decomposition SiCl2* → SiCl* + Cl* over Si-terminated PtSi(011), indexed with b < a < c | r2SCAN+rVV10//rev-vdW-DF2 (remark: not checked against measurements) | surface reaction energy ΔE, each adsorbate in its own cell: -0.60 eV
single Cu atom on freestanding pristine monolayer PtS2 in the 1T phase, at the transition state for passing through | r2SCAN+rVV10 | atom-to-midplane distance of the sheet: 0.03 angstrom | Bader effective charge of Cu, positive for electron loss: 0.57 e | atomic moment of copper by Hirshfeld analysis: 0.00 μ_B | net spin magnetization: 1 μ_B | d_min(Cu–S): 2.12 angstrom | d_min(Cu–Pt): 2.27 angstrom
the gas-phase dissociative electron attachment e⁻ + FeCl(CO)2 → Fe(CO)2 + Cl⁻ | r2SCAN-D4//ωB97X-D3(BJ) (remark: not checked against measurements; the double hybrid and the other functionals disagree; a ground state's spin is unsure) | thermodynamic energy threshold E_thr at 0 K: 0.80 eV
gas-phase dissociative electron attachment e⁻ + In(acac) → In + acac⁻, acac: acetylacetonato | ωB97M-V//ωB97X-D3(BJ) (remark: not checked against measurements) | thermodynamic energy threshold E_thr at 0 K: 1.13 eV
dissociation of adsorbed RuI2 into adsorbed RuI and adsorbed I on the Ru/Si-terminated (110) surface of CsCl-type RuSi | harmonic transition-state theory on r2SCAN+rVV10//rev-vdW-DF2 (remark: the same calculation in rev-vdW-DF2 missed its lab check on barriers) | log10 of the forward rate constant in s⁻¹ at 200 °C: 6.8 | log10 of the forward rate constant in s⁻¹ at 300 °C: 7.8 | log10 of the forward rate constant in s⁻¹ at 400 °C: 8.5 | log10 of the reverse rate coefficient in s⁻¹ per surface site at 300 °C, for unit coverages of the reacting species: 11.1
monoclinic HfO2 (space group P21/c), interstitial O next to interstitial O, charge -1, spin 1/2, about C1 symmetry, nucleus: Hf with 7 O at 2.05 to 2.25 Å, 3.02 Å from the atom with the most spin | PBEsol on HSE06 geometries (remark: this charge is never the stable one) | Voronoi spin population of the atom: -0.006 electrons
isolated Ar⁰–Ru⁰ atom pair, lowest electronic state found, spin-unrestricted | scalar-relativistic r2SCAN | spin-squared expectation value ⟨S²⟩ at 0.25 Å: 2.07 | spin-squared expectation value ⟨S²⟩ at 0.3 Å: 6.01 | spin-squared expectation value ⟨S²⟩ at 0.35 Å: 2.36 | spin-squared expectation value ⟨S²⟩ at 0.4 Å: 2.03 | spin-squared expectation value ⟨S²⟩ at 0.45 Å: 0.00 | spin-squared expectation value ⟨S²⟩ at 0.5 Å: 0.00
wurtzite-type ZnO with beryllium substituted on 33.3% of the cation sites, stress-free, one quasi-random Zn32Be16O48 cell | r²SCAN (remark: the same calculation in r2SCAN+rVV10 missed its lab check) | ε∞ perpendicular to c: 3.73 | high-frequency dielectric constant parallel to the c axis: 3.80
amorphous SiO2 with 4.1 OH per nm², C atom (in C4H8O; bonded to 2 H and 2 C; C-C 1.51 to 1.52 Å) of reacted butanal (inserted into a surface Si-O bond), coverage 0.69 per nm² | r2SCAN ΔSCF on r2SCAN+rVV10 geometries (remark: not checked against measurements; one small patch, and a learned potential made the glass; the surface is metastable, as it has a lower form; other products may be lower) | core-level C 1s binding-energy shift (relative to C bonded to 2 H and 2 C in gaseous butanal, 1.50 and 1.52 Å from its heavy neighbours): -0.66 eV | initial-state part of the C 1s shift (relative to C bonded to 2 H and 2 C in gaseous butanal, 1.50 and 1.52 Å from its heavy neighbours): 0.20 eV | final-state (screening) part of the C 1s shift (relative to C bonded to 2 H and 2 C in gaseous butanal, 1.50 and 1.52 Å from its heavy neighbours): -0.86 eV
tantalum nitride TaN (space group P-6m2), free-standing wire, 0.73 nm across and running along [10-10],, 20 atoms per repeat, as Ta10N10, 300 K, current along the wire | RPBE on rescaled r2SCAN geometries (remark: not checked against measurements) | ballistic conductance at E − EF = -0.2 eV: 1.40 G₀ | ballistic conductance at E − EF = -0.1 eV: 1.28 G₀ | ballistic conductance at E − EF = +0.1 eV: 0.953 G₀ | ballistic conductance at E − EF = +0.2 eV: 0.863 G₀
low-density amorphous InGaZnO4 (5.53 g/cm³), O atom (bonded to 3 Ga at 1.86 to 1.89 Å), defect-free, quenched sample 6 | r2SCAN with semicore states (remark: such values missed their lab check; a learned potential made the glass) | ¹⁷O quadrupole coupling C_Q (eQV_zz/h): 5.55 MHz
gas-phase dissociative ionization e⁻ + Hf(OMe)4(NCMe) → Hf(OMe)4⁺ + MeCN + 2 e⁻, NCMe: acetonitrile | r2SCAN-D4//ωB97X-D3(BJ) (remark: not checked against measurements) | thermodynamic energy threshold E_thr at 0 K: 9.07 eV
V_O in amorphous Ga-Zn-O (Ga:Zn = 2:1 at. ratio), 168-atom sample no. 2 | r²SCAN (remark: a learned potential made the glass; not checked against measurements; the RPA puts such levels lower in energy) | trap depth below EC of the (+2/0) level, with the energetically preferred site taken for each charge: 0.04 eV
CH2CH(CH)O* on Pt(111) | optB88-vdW//rev-vdW-DF2 (remark: the same calculation in rev-vdW-DF2 missed its lab check; some starts fell apart, so it may be short-lived) | formation energy relative to CH4(g), H2O(g) and H2(g): 4.00 eV
Al(CH3)Br(ads) → Al(CH3)(ads) + Br(ads) on the W(110) surface | harmonic transition-state theory on r2SCAN+rVV10//rev-vdW-DF2 (remark: the same calculation in rev-vdW-DF2 missed its lab check on barriers) | log10 of the reverse rate coefficient in s⁻¹ per surface site at 300 °C, for unit coverages of the reacting species: 8.6
H_i near the a-HfO2/a-InGa3Zn2O8 interface, 4.9 Å into the amorphous InGa3Zn2O8 from interface 1, bonded to 1 O at charge +1, bonded to 1 Ga + 1 Zn at charge -1, Fermi level at the VBM of amorphous InGa3Zn2O8, against H2 molecules | HISS (remark: one site in one model; a charge may be bound only by the small cell; not checked against measurements) | formation energy, charge state 0: 2.53 eV
La-doped HfO2/SiO2/Si(001), O atom (bonded to 1 Si at 1.64 Å and 2 Hf at 2.14 to 2.16 Å; 0.4 Å into the amorphous SiO2 from the SiO2/HfO2 interface nearest the channel's upper face) in a stack | HSE06 (remark: one small model of the interface) | ground-state intrinsic atomic orbital (IAO) charge on the oxygen atom: -0.85 e
amorphous-phase Si4O5N2, reaction Si-N + NH3 → Si-NH2 + H-N of one molecule with one Si-N bond, at one 1.71 Å bond picked as typical, with the attacked Si bonded to 1 O and 3 N, and the leaving N to 3 Si at angles of 113° and 119° to the bond | PBE0-D3(BJ) on r2SCAN+rVV10 geometries (remark: not checked against measurements; a learned potential made the glass; other bonds change too) | pre-reactive complex energy relative to the separated reactants (free molecule and empty glass): -0.57 eV
amorphous In-Zn oxide (In:Zn = 1:3), O atom (bonded to 1 In and 3 Zn; 3.47 Å from the defect) at an O vacancy holding one H (charge +1; as H on metal; the missing O was bonded to 1 In and 3 Zn; nearest metals Zn at 1.9 Å, Zn at 1.9 Å, Zn at 2.5 Å, In at 2.7 Å and In at 3.3 Å) | LAK on r2SCAN geometries (remark: such values missed their lab check; a learned potential made the glass; the structure isn't a minimum in HSE06) | ¹⁷O quadrupole coupling C_Q (eQV_zz/h): -1.63 MHz
electron-impact ion-pair formation from gas-phase PH2 giving PH⁺ and H⁻ | ωB97M-V//ωB97X-D3(BJ) (remark: not checked against measurements) | thermodynamic energy threshold E_thr at 0 K: 12.50 eV
Al-terminated θ-CuAl2(101) with a flat, clean surface, cut with its top layer 1.19 Å above the next (Al) layer, primitive surface cell | r²SCAN (remark: not checked against measurements) | interband reflection probability of electrons: 0.41
aqueous-phase scission of the gallium–arsenic bond in GaCl2(H2O)-AsH2 (a molecular model for GaAs) by HBr, 3 further explicit waters, etchant at 1 mol/L, its parts already together, a path on which the metal first binds the new group | r2SCAN-D4/SMD//B3LYP-D4 (remark: this method missed its lab check; the metal has fewer neighbors than in many solids, so may react far more easily than its film; the metal may hold too few waters; ωB97M-V's barriers on metals are below measured ones) | Δ‡G at 25 °C (greatest increase from the reactants or any preceding local minimum): 35.0 kJ/mol | common logarithm of the transition-state theory (TST) rate per bond per second with 1 molar pre-associated etchant at 25 °C: 6.7
amorphous multicomponent oxide with In, Ga and Zn cations in a mole ratio of 3:1:2, Ga atom (bonded to 4 O; 3.91 Å from the defect) at interstitial H (charge +1; as a hydroxyl; nearest metals Zn at 2.3 Å, Zn at 2.4 Å, In at 2.6 Å, In at 2.6 Å and In at 2.8 Å) | LAK on r2SCAN geometries (remark: such values missed their lab check; a learned potential made the glass) | NQCC C_Q for Ga-71: -19.2 MHz
amorphous multicomponent oxide with In, Ga and Zn cations in a mole ratio of 3:1:1, O vacancy (charge +1; the missing O was bonded to 2 In and 1 Ga; nearest metals In at 1.7 Å, Ga at 2.0 Å, In at 2.3 Å, In at 3.0 Å and In at 3.4 Å) | HSE06 on r2SCAN geometries (remark: not checked against measurements; a learned potential made the glass; it may ionize in a larger cell; this form is never the stable one in HSE06) | root-mean-square width of the entire electron spin resonance spectrum arising from indium, gallium and hydrogen hyperfine interactions: 185.0 mT | standard deviation of the full EPR spectrum due to In, Ga and H hyperfine splittings excluding the largest-contributing nucleus: 36.4 mT | normalized participation ratio of the spin density (~170-atom cell): 0.062
the reaction CH3C(C)CH3* → CH3C(C)CH2* + H* on Al/Co-terminated CoAl(110) | RPBE//rev-vdW-DF2 | intrinsic activation energy of the surface step, from the adsorbed reactant: 1.16 eV
amorphous multicomponent oxide with In, Ga and Zn cations in a mole ratio of 3:2:1, O atom (bonded to 1 In and 2 Ga; to 2 In and 2 Ga without the defect; 3.69 Å from the defect) at an O vacancy (charge 0; the missing O was bonded to 2 In and 1 Ga; nearest metals In at 1.7 Å, In at 1.8 Å, Ga at 2.4 Å, In at 3.0 Å and Ga at 3.4 Å) | r²SCAN (remark: not checked against measurements; a learned potential made the glass; with the core hole its sign may differ) | initial-state chemical shift of the O 1s binding energy from its mean in the defect-free film: 0.50 eV | initial-state O 1s core-level binding energy shift relative to the same atom in the defect-free structure: -0.21 eV
4H-SiC (space group P63mc), Au on Si's site, 4H polytype, hexagonal (h) Si site, neutral, 3 unpaired electrons, 1e20 defects/cm³ | r2SCAN + T-matrix and Boltzmann transport (remark: this method missed its lab check; leaves out scattering by the defect's spin or reorientation) | mean phonon-defect scattering rate τ⁻¹ at 2 THz from the force-constant perturbation VK alone: 0.12 ns⁻¹ | mean phonon-defect scattering rate τ⁻¹ at 3 THz from the force-constant perturbation VK alone: 0.70 ns⁻¹ | mean phonon-defect scattering rate τ⁻¹ at 4 THz from the force-constant perturbation VK alone: 2.8 ns⁻¹ | mean phonon-defect scattering rate τ⁻¹ at 6 THz from the force-constant perturbation VK alone: 44 ns⁻¹ | mean phonon-defect scattering rate τ⁻¹ at 8 THz from the force-constant perturbation VK alone: 140 ns⁻¹ | mean phonon-defect scattering rate τ⁻¹ at 12 THz from the force-constant perturbation VK alone: 85 ns⁻¹
gas-phase reaction W(C6H6)2 → W(C6H6) + C6H6 | rev-vdW-DF2//PBE0-D3(BJ) (remark: not checked against measurements; a ground state's spin is unsure) | reaction enthalpy at 298 K: 390.3 kJ/mol
ScAl7N8 (space group Cm), Sb on Sc's site, an ordered alloy | HSE06 (remark: a charge may not be stable; the host's gap may be too narrow) | transition level ε(-/0) measured from the VBM: 4.85 eV | transition level ε(-/0) measured down from the CBM: 0.52 eV | transition level ε(2-/-) measured from the VBM: 5.02 eV | transition level ε(2-/-) measured down from the CBM: 0.35 eV
wurtzite GaN, point defect N(i), charge +2, spin 1/2, about C1 symmetry, nucleus: Ga with 4 N at 1.88 to 2.05 Å, 2.7 Å from the atom with the most spin | DD-PBE0 on HSE06 geometries | e²qQ/h for ⁶⁹Ga: 69.7 MHz | Voronoi spin population of the atom: 0.032 electrons
Ru (0001), bare, AlCl3 adsorbed on a full inhibitor layer of aniline (bound by aniline → C6H6N* + ½ H2; 1.9 per nm²), less one molecule per cell,, 1.57 nm² cell | transition-state theory on r2SCAN+rVV10 (remark: not checked against measurements; with estimated vibrations) | Arrhenius activation energy of molecular desorption at 250 °C: 2.77 eV | log10 of the prefactor of molecular desorption in s⁻¹ at 250 °C: 17.1 | log10(k_des/s⁻¹) for molecular desorption at 150 °C: -15.9 | log10(k_des/s⁻¹) for molecular desorption at 250 °C: -9.6 | log10(k_des/s⁻¹) for molecular desorption at 350 °C: -5.3
amorphous multicomponent oxide with In, Ga and Zn cations in a mole ratio of 1:3:6, Ga atom (bonded to 4 O; 2.83 Å from the defect) at an O vacancy holding one H (charge +1; as H on metal; the missing O was bonded to 1 Ga and 3 Zn; nearest metals Zn at 1.8 Å, Zn at 1.9 Å, Zn at 2.3 Å, Ga at 2.8 Å and Zn at 3.3 Å) | HSE06 on r2SCAN geometries (remark: such values missed their lab check; a learned potential made the glass) | NQCC C_Q for Ga-71: 26.5 MHz